First-principles data

crystal  space group  lab value  method  remark  ΔH_f [eV/atom]
Pt2Cd  Fd-3m, No. 227  -  DFT (PBE)  -  -0.2
WC  P6_3mc, No. 186  WC (hexagonal, P-6m2): formation enthalpy = -38.1 kJ/mol (298 K, error above 10%)  DFT (PBE)  -  0.5
In4TeSe2S  P3m1  -  PET-OMat-S+D3(BJ) (machine-learned potential)  -  -0.4
ordered Hf0.5Zr0.5N  Pmmn, No. 59  -  vdW-DF-C09  -  -2.2
ordered IrGe0.4Si0.6  P4/mmm, No. 123  -  SevenNet-0 (machine-learned potential)  -  -0.4
ZrSi4C5  R3m, No. 160  -  DFT (PBE)  -  -0.1
ordered BaAgP0.5As0.5  P-6m2, No. 187  -  MS2  doubtful: it includes the strain energy of another functional's geometry  -0.8
CoFeK2Se4  C2, No. 5  -  DFT (PBE)  -  -0.7
ordered Sr0.5Ca0.5ZrO3  P4/mmm, No. 123  -  DFT (PBEsol)  -  -3.3
SnVTe4  P2/m, No. 10  -  DFT (PBE)  doubtful: it includes the strain energy of another functional's geometry  -0.2
ordered Na0.5Li0.5V2O5  Pm, No. 6  -  PBE+U  -  -2.4
Ca2Sb2Te5  P-3m1, No. 164  -  PBE+D3(BJ)  -  -0.8
HgClI  P-4m2, No. 115  -  DFT (PBEsol)  doubtful: it includes the strain energy of another functional's geometry  -0.6
Pt2RuTe6  C2/m, No. 12  -  vdW-DF-C09  -  -0.2
GaIn5As6  P-4m2, No. 115  -  PET-MAD-S 1.6+D3(BJ) (machine-learned potential)  -  -0.4
SnSiC2  P63mc  -  DFT (PBEsol)  -  0.4